{"compound": "CrO2Cl2 + Si2Cl6 → CrO2(SiCl3)Cl + SiCl4 (silylation, gas phase)", "method": "r²SCAN-D4//ωB97X-D3(BJ)", "remark": "not checked against measurements", "activation enthalpy at 298 K (from separated reactants, singlet path) [kJ/mol]": 213.0}
{"compound": "rhombohedral Bi3SbTe6", "space_group": "R-3m, no. 166", "system": "interstitial Ar, ordered structure, atoms exchanged with the bulk elements", "method": "HSE06 hybrid DFT", "remark": "a lower state may be missing; not checked against measurements", "formation energy with Fermi level in mid gap [eV]": 2.10, "most stable charge with Fermi level in mid gap [e]": 0.00, "formation energy with Fermi level at valence band top (charge 0) [eV]": 2.10}
{"compound": "amorphous indium-gallium oxide (3:1 In:Ga)", "system": "In atom (bonded to 6 O at 2.14 to 2.23 Å), quenched sample no. 5, free of defects", "method": "r²SCAN with semicore states", "remark": "such values missed their lab check, which had only other elements; a learned potential made the glass; the sign means little, as η is near 1", "quadrupole coupling C_Q of ¹¹⁵In [MHz]": -57}
{"compound": "bare Cu(100)", "system": "ordered monolayer of the carboxylic acid C13H23F3O2 (R-COOH → RCOO* + ½ H2, R = 12,12,12-trifluorododecyl), 4.51 molecules per nm², 2 per cell", "method": "rev-vdW-DF2", "remark": "this kind of calculation missed its lab check; such tilts were far too large", "mean tilt of the tails from the surface normal [degrees]": 34}
{"compound": "upward diffusion of subsurface sulfur at the Si/Ti-terminated (210) facet of TiSi", "system": "axes b < c < a, 1.0 S atoms/nm², from its most stable site up to 2.15 Å deep to that on the surface", "method": "RPBE on rescaled rev-vdW-DF2 geometries", "remark": "not checked against measurements; metastable, as a structure with a displaced host atom lies over 1 eV lower; the saddle leads to a state with a displaced host atom", "overall barrier (without zero-point energy) [eV]": 0.23}
{"compound": "amorphous In-Ga-Zn oxide (In:Ga:Zn = 3:1:2)", "system": "In atom (with a share of the trapped electrons; neighbours O at 2.13, 2.14, 2.19 and 2.24 Å; nearest metal In at 2.78 Å; 2.05 Å from the defect) at an O vacancy (charge 0; the missing O was bonded to 3 In and 1 Ga; nearest metals In at 1.9 Å, In at 2.1 Å, In at 2.3 Å, Ga at 2.9 Å and Zn at 3.3 Å)", "method": "r²SCAN ΔSCF", "remark": "not checked against measurements; a learned potential made the glass", "core-level In 3d binding-energy shift (relative to its element's mean in the defect-free film) [eV]": -0.23}
{"compound": "cubic Mo3Al intermetallic", "space_group": "Pm-3n, no. 223", "system": "Li replacing Al, chemical potentials bounded by the elemental phases or spontaneous vacancy formation, competing compounds not considered", "method": "RPBE on r²SCAN geometries", "remark": "not checked against measurements", "solution energy (Mo-rich, Li from bulk Li) [eV]": 1.04, "solution energy (Al-rich, Li from bulk Li) [eV]": 1.96}
{"compound": "wurtzite AlN", "space_group": "P63mc", "system": "Ru on Al's site, charge 0, spin 1/2, about C1 symmetry, nucleus: Al with 4 N at 1.88 to 1.91 Å, 3.21 Å from the atom with the most spin", "method": "HSE06 hybrid DFT", "remark": "the isotropic part lacks core polarization", "isotropic ²⁷Al hyperfine coupling a [MHz]": 10.1, "axial ²⁷Al hyperfine coupling b (A∥ = a + 2b) [MHz]": 0.75}
{"compound": "m-ZrO2(001) with a bridging OH density of 7.5 nm⁻²", "system": "etch step *Zr + *OH + HF(g) + H2O(g) → *Zr-F + H2O(g) + H2O(g) (HF turning OH into H2O, with H2O as the proton's relay), 1.07 nm² slab model", "method": "transition-state theory on RPBE//r²SCAN+rVV10", "remark": "not checked against measurements; the barrier may be largely the molecule's release from another site", "log10 of the rate constant of crossing the barrier in s⁻¹ (from the adsorbed state, 25 °C)": 6.5, "log10 of the rate constant of crossing the barrier in s⁻¹ (from the adsorbed state, 250 °C)": 9.4, "log10 of the rate constant of crossing the barrier in s⁻¹ (from the adsorbed state, 600 °C)": 10.9}
{"compound": "α-quartz SiO2", "space_group": "P3221, no. 154", "system": "C–Li complex (C_{O}–Li_{i}), charge -1, atom: O with 1 Si at 1.55 Å and 1 Li at 1.76 Å, 1.8 Å from the defect", "method": "r2SCAN meta-GGA", "Bader charge of O (ground state) [e]": -1.57, "change in the Bader charge of O (from the perfect crystal) [e]": 0.05}
{"compound": "surface-hydroxylated anatase TiO2(001) (4.7 OH_t/nm²)", "system": "F atom (bonded to Xe, and to Ti of the surface) of intact adsorbed XeF2, adsorption density 0.78 nm⁻²", "method": "PBEsol ΔSCF on r²SCAN+rVV10 geometries", "remark": "not checked against measurements; the real surface's full reconstruction is left out; at best metastable, as a reacted form is lower; less sure, as electrons probably drifted into a level that the hole pulls down", "core-level F 1s binding-energy shift (relative to F bonded to Xe in gaseous XeF2) [eV]": -0.82}
{"compound": "Al4Sb3As", "space_group": "P-43m", "system": "B on Al's site, an ordered alloy", "method": "r²SCAN+rVV10", "Bader charge of the B atom (defect charge 0) [e]": -0.16}
{"compound": "F-transfer step from adsorbed IrF6 to the Ir(100) surface, IrF6* → IrF5* + F*", "method": "r²SCAN+rVV10//rev-vdW-DF2", "remark": "this method puts whole depositions too far uphill", "reaction energy (each species adsorbed separately) [eV]": -1.65}
{"compound": "monoclinic (P21/c) ZrO2 with La on 6.25% and Sc on 6.25% of cation sites and compensating vacancies on 3.12% of O sites", "system": "fully relaxed, single Zr28La2Sc2O62 SQS", "method": "HSE06 on r²SCAN+rVV10 geometries", "remark": "not checked against measurements; a more distorted form of the stress-free polar phase is lower", "energy relative to the polar Pca21 phase [meV per formula unit]": -41.8}
{"compound": "the reaction CH2* → CH* + H* on Si-terminated HfSi(210) (axes b < c < a)", "method": "RPBE//rev-vdW-DF2", "activation barrier from the adsorbed reactant [eV]": 0.99}
{"compound": "interstitial hydrogen close to the interface of o-Hf0.5Zr0.5O2(100) with amorphous Al2O3", "system": "6.5 Å into the orthorhombic Hf0.5Zr0.5O2 from interface 1, bonded to 1 O at charge +1, bonded to 1 Hf + 1 Zr at charge -1, Fermi level at the VBM of orthorhombic Hf0.5Zr0.5O2, against H2 molecules", "method": "HSE06 hybrid DFT", "remark": "one site in one model; the H stays a proton, with its electrons on the stack's own atoms; not checked against measurements", "formation energy (charge 0) [eV]": 2.54}